HSE06 on r2SCAN geometries run on amorphous In-Ga-Zn oxide (In:Ga:Zn = 1:3:6), Zn atom (with a share of the trapped electrons; neighbours O at 1.97, 2.06 and 2.17 Å; nearest metal Zn at 2.51 Å; 3.75 Å from the defect) at interstitial H (charge -1; as a hydroxyl; nearest metals Zn at 2.3 Å, Zn at 2.3 Å, Zn at 2.6 Å, Zn at 2.7 Å and In at 2.8 Å) (remark: such values missed their lab check; a learned potential made the glass; metals trap two of the electrons, and in HSE06 such forms are almost never as stable as charge +1; the sign means little, as η is near 1) finished: quadrupole coupling C_Q of ⁶⁷Zn = 27.6 MHz, field-gradient asymmetry η = 0.94
r2SCAN meta-GGA run on m-HfO2, Zr incorporated on the Hf sublattice next to a N interstitial (Zr_Hf–N_i), charge +3 finished: Bader charge of Hf (one atom 3.7 Å from the defect's centre) = 2.65 e, Bader charge of O (one atom 3.7 Å from the defect's centre) = -1.28 e, Bader charge of Hf (one atom 3.8 Å from the defect's centre) = 2.64 e
DFT-LDA run on In/Sb co-substituted rutile TiO2 (1 In and 1 Sb per 16 f.u., each replacing one Ti), lowest arrangement found, stress-free, space group Fmm2, the ideal rutile cell's axes a ≤ b (remark: the same calculation in PBEsol on the r2SCAN+rVV10 structure missed its lab check; the rutile cell can't hold a distortion that may lower it) finished: optical permittivity along a = 6.88, optical permittivity along b = 6.88, optical permittivity along c = 8.06
r2SCAN meta-GGA run on diffusion of the interstitial O along the coincidence interface of tetragonal MoSi2(110) with N-terminated wurtzite AlN(000-1), matched at 4:9 surface cells, rotated by 0.1°, AlN strained by -2.8% and -3.1% (remark: this method missed its lab check; an idealized interface) finished: migration barrier (along [-111]) = 1.40 eV, migration barrier (in the plane, perpendicular to [-111]) = 1.40 eV, migration barrier in the easiest direction minus the bulk's = 0.54 eV, migration barrier in the easiest direction minus the bulk's, plus the segregation energy = -4.01 eV
HSE06 hybrid DFT run on α-quartz O2Si, C incorporated on the O sublattice next to a Cu interstitial (C_O–Cu_i), in its lowest form at each charge (remark: the supercell may bias an open shell's anisotropy; not checked against measurements) finished: transition level above the valence band top at a hydrostatic volume change of -1.5% (0/-1) = 5.263 eV, transition level above the valence band top at a hydrostatic volume change of +1.5% (0/-1) = 5.267 eV, transition level above the valence band top at -2% biaxial strain in the (001) plane (0/-1) = 5.216 eV, transition level above the valence band top at -1% strain under uniaxial stress along [100] in the most favourable orientation (0/-1) = 5.257 eV, transition level above the valence band top at +1% strain under uniaxial stress along [100] in the most favourable orientation (0/-1) = 5.276 eV
r2SCAN meta-GGA run on amorphous Ga-Zn oxide (Ga:Zn = 1:2), O atom (bonded to 1 Ga and 3 Zn at 1.88 to 2.02 Å), defect-free, quenched sample 6 (remark: such values missed their lab check; a learned potential made the glass) finished: quadrupole coupling C_Q of ¹⁷O = 2.14 MHz, field-gradient asymmetry η = 0.37
r2SCAN+rVV10 run on Pt_ad on free-standing ML GaS (remark: an unsure charge correction; such values missed their lab check) finished: transition level above valence band (-1/-2) = 3.11 eV, transition level below conduction band (-1/-2) = -0.30 eV, transition level relative to the vacuum level (-1/-2) = -3.39 eV
r2SCAN on HSE06 geometries run on sinoite (N2OSi2), vanadium incorporated on the Si sublattice, charge -2, spin 3/2, about C1 symmetry, nucleus: N with 2 Si at 1.65 Å and 1 V at 2.05 Å, 2.05 Å from the atom with the most spin (remark: in a test radical the isotropic part was over 25% off the all-electron value) finished: isotropic ¹⁴N hyperfine coupling a = -1.78 MHz, axial ¹⁴N hyperfine coupling b (A∥ = a + 2b) = 0.35 MHz
RPBE//rev-vdW-DF2 run on the reaction Cu(hfac)* → Cu(CF3C(O)CC(CF3)O)* + H* on Al/Cu-terminated η2-CuAl(001) (axes b < c < a), hfac: hexafluoroacetylacetonate (remark: this method puts whole depositions too far uphill) finished: reaction energy (each species adsorbed separately) = 0.85 eV
r2SCAN meta-GGA run on amorphous In-Ga-Zn oxide (In:Ga:Zn = 1:4:1), Zn atom (neighbours O at 1.92, 1.94 and 1.98 Å; H at 1.79 Å; nearest metal Ga at 2.89 Å; 1.79 Å from the defect) at an O vacancy holding one H (charge -1; as H on metal; the missing O was bonded to 1 In, 1 Ga and 1 Zn; nearest metals Ga at 1.5 Å, In at 1.8 Å, Zn at 2.3 Å, In at 3.4 Å and Ga at 3.6 Å) (remark: not checked against measurements; a learned potential made the glass; metals trap two of the electrons, and in HSE06 such forms are almost never as stable as charge +1; without the cell's charged background, about 0.2 eV higher per unit of positive charge; with the core hole its sign may differ) finished: initial-state Zn 1s binding-energy shift (relative to its element's mean in the defect-free film) = 0.18 eV, initial-state Zn 1s binding-energy shift (relative to the same atom without the defect) = 0.70 eV
r2SCAN meta-GGA run on amorphous ternary oxide containing indium and gallium in a mole ratio of 3 to 1, In atom (bonded to 6 O; 3.06 Å from the defect) at interstitial H (charge +1; as a hydroxyl; nearest metals Ga at 2.4 Å, In at 2.6 Å, In at 2.7 Å, In at 2.8 Å and In at 3.1 Å) (remark: not checked against measurements; a learned potential made the glass; without the cell's charged background, about 0.2 eV higher per unit of positive charge; with the core hole its sign may differ) finished: initial-state In 1s binding-energy shift (relative to its element's mean in the defect-free film) = -0.34 eV, initial-state In 1s binding-energy shift (relative to the same atom without the defect) = 0.06 eV
HSE06 on r2SCAN+rVV10 geometries run on lanthanum-doped ZrO2 in the polar Pca2_1 phase, La on 12.5% of cation sites with compensating V_O on 3.12% of O sites, clamped to the polar phase's (111) plane at 0% biaxial strain, in its own lowest orientation, one quasi-random Zr28La4O62 cell (remark: not checked against measurements; the best-oriented polar phase is strongly distorted) finished: calculated band gap (counting any defect levels) = 5.2 eV
rev-vdW-DF2 run on bare NiAl(110), ordered monolayer of the sulfonic acid C4H10O3S (R-SO3H → RSO3* + ½ H2, R = butyl) (remark: this kind of calculation missed its lab check) finished: packing density with the lowest energy per molecule (out of 3.46 and 4.33) = 3.46 molecules/nm²
harmonic transition-state theory on rev-vdW-DF2 run on reaction Ru(CH3)(Cp)* → Ru(Cp)* + CH3* on Ru(0001) (remark: this method missed its lab check on barriers; an adsorbate's ring lies on the surface, and has nearly left its metal; the barrier may be far too high, as the top wasn't joined to the reactant; no saddle, as the path falls straight to the products) finished: log10 of the forward rate constant in s⁻¹ (200 °C) = 8.1, log10 of the forward rate constant in s⁻¹ (300 °C) = 8.8, log10 of the forward rate constant in s⁻¹ (400 °C) = 9.2
r2SCAN+rVV10 run on bare Si0.5Ge0.5(001)-2×1 surface, epitaxially strained to silicon (−2.0%), reaction N (adatom) + Si (top layer) → N (top layer) + Si (adatom) (an adatom's exchange into the top layer), 2.36 nm² cell (remark: not checked against measurements; a bare dimer is flat rather than buckled in some state; may be too high, as neighbouring dimers tilt alike at a saddle; one random arrangement of the alloy) finished: activation barrier (from an intermediate) = 1.29 eV, reverse barrier (from an intermediate) = 0.69 eV
HSE06 ΔSCF on r2SCAN geometries run on amorphous In-Ga-Zn oxide (In:Ga:Zn = 1:3:2), O atom (neighbours Zn at 1.83 Å (which has 4 O), Ga at 1.83 Å (4 O), Zn at 1.92 Å (4 O); 2.37 Å from the defect) at an O vacancy with one H 2.6 Å away (charge -1; as H on metal; the missing O was bonded to 1 Ga and 3 Zn; the metals nearest to the vacant site are Ga at 1.5 Å, Zn at 1.7 Å, Zn at 1.8 Å, Zn at 3.0 Å and Ga at 3.3 Å) (remark: not checked against measurements; a learned potential made the glass; metals trap two of the electrons, and in HSE06 such forms are almost never as stable as charge +1; without the cell's charged background, about 0.2 eV higher per unit of positive charge) finished: core-level O 1s binding-energy shift (relative to its element's mean in the defect-free film) = -0.80 eV
r2SCAN meta-GGA run on amorphous InGaZnO4 quenched at 270 K/ps, O atom (bonded to 2 Ga and 1 Zn; 2.33 Å from the defect) at an O vacancy with one H 2.7 Å away (charge -1; as H on metal; the missing O was bonded to 1 In, 1 Ga and 1 Zn; the metals nearest to the vacant site are In at 1.3 Å, Ga at 1.6 Å, Zn at 2.7 Å, In at 3.1 Å and Ga at 3.4 Å) (remark: not checked against measurements; a learned potential made the glass; metals trap two of the electrons, and in HSE06 such forms are almost never as stable as charge +1; without the cell's charged background, about 0.2 eV higher per unit of positive charge; with the core hole its sign may differ) finished: initial-state O 1s binding-energy shift (relative to its element's mean in the defect-free film) = 0.07 eV, initial-state O 1s binding-energy shift (relative to the same atom without the defect) = -0.31 eV
RPBE on rescaled r2SCAN geometries run on Ti2AlN (space group P63/mmc), B trapped at a vacancy of N, B next to 6 Ti, including the vacancy's formation, B taken from B2H6 with release of H2, removed N referred to the pure element (remark: not checked against measurements) finished: solution energy (without zero-point energy) = 2.41 eV, solution energy (with zero-point energy from r2SCAN) = 2.11 eV
r2SCAN+rVV10 run on Hf0.75Zr0.25O2:Gd (12.5 cat%) in the monoclinic P21/c phase with compensating V_O on 3.12% of sites, stress-free, one quasi-random Hf21Zr7Gd4O62 cell finished: effective coordination number of Gd = 6.7, mean bond length of Gd = 2.308 Å, effective coordination number of Hf = 6.6, mean bond length of Hf = 2.124 Å, effective coordination number of Zr = 6.4, mean bond length of Zr = 2.129 Å
LAK ΔSCF on r2SCAN geometries run on amorphous oxide with a metal composition of In:Ga:Zn = 1:1:4, O atom (of a hydroxyl; neighbours Zn at 2.01 Å (which has 4 O), Zn at 2.06 Å (3 O), Zn at 2.08 Å (5 O); H at 1.025 Å; 1.03 Å from the defect) at interstitial H (charge -1; as a hydroxyl; nearest metals Zn at 2.3 Å, Zn at 2.5 Å, Zn at 2.5 Å, Zn at 2.6 Å and Zn at 2.9 Å) (remark: a learned potential made the glass; metals trap two of the electrons, and in HSE06 such forms are almost never as stable as charge +1; includes a lasting rearrangement of the glass; without the cell's charged background, about 0.2 eV higher per unit of positive charge) finished: core-level O 1s binding-energy shift (relative to its element's mean in the defect-free film) = 1.07 eV
r2SCAN ΔSCF run on amorphous oxide with a metal composition of In:Ga:Zn = 4:1:1, O atom (neighbours Zn at 1.95 Å (which has 5 O), In at 2.17 Å (5 O), In at 2.20 Å (5 O), In at 2.29 Å (7 O); 2.58 Å from the defect) at interstitial H (charge -1; as H on metal; nearest metals Zn at 1.7 Å, In at 1.9 Å, In at 3.1 Å, Zn at 3.2 Å and In at 3.2 Å) (remark: not checked against measurements; a learned potential made the glass; usually not the lowest form at this charge; without the cell's charged background, about 0.2 eV higher per unit of positive charge) finished: core-level O 1s binding-energy shift (relative to its element's mean in the defect-free film) = -0.64 eV
BEEF-vdW on rescaled rev-vdW-DF2 geometries run on inward P diffusion step at the NiSi(111) surface terminated by Ni and Si, axes b < a < c, 1.3 P atoms/nm², from its most stable site up to 2.15 Å deep to that 2.15 to 4.3 Å deep (remark: not checked against measurements; metastable, as a structure with a displaced host atom lies over 1 eV lower; the saddle leads to a state with a displaced host atom; not the effective barrier, as the route passes a lower minimum that would trap the atom) finished: energy of the saddle point relative to the starting site (without zero-point energy) = 1.06 eV
r2SCAN ΔSCF run on HfO2 (amorphous) contacted on both sides by Ti3AlC(001), O atom (bonded to 4 Hf at 2.02 to 2.56 Å; 3.6 Å from the defect's centre; 3.3 Å into the amorphous HfO2 from the electrode's outer plane) at an O vacancy (3.8 Å into the amorphous HfO2 from the electrode's outer plane) in a stack (remark: atoms' shifts narrowly missed their lab check; one small model of the interface; the stack's own moments are left out; the shift's zero is unsure by a few tenths of an eV) finished: core-level O 1s binding-energy shift (relative to the mean line 3 to 5.5 Å from the metal in the amorphous HfO2 without the defect) = -0.14 eV
PBEsol on rescaled r2SCAN geometries run on Al3Cu2 (space group P-3m1), freestanding NW (wire axis ∥ [2-1-10], D = 1.06 nm), 25 atoms per repeat, as Al15Cu10, 300 K, current along the wire (remark: not checked against measurements; run without spin, though it may be magnetic) finished: ballistic conductance = 7.29 G₀, ballistic conductance per cross-sectional area = 0.638 ×10¹⁵ S/m², ratio to the bulk's ballistic conductance per area = 1.10, ratio to the bulk's conductivity (at the same constant relaxation time) = 0.824